DFT results

vdW-DF2 run on EtCOOH adsorbed on bare Ru(0001), associative (non-dissociative) adsorption at 0.99 nm⁻² finished: shortest bond from adsorbate O to surface Ru = 2.25 Å
vdW-DF2 run on EtOH adsorbed on bare RuO2(110), associative (non-dissociative) adsorption at 0.85 nm⁻² finished: shortest bond from adsorbate O to surface Ru = 2.22 Å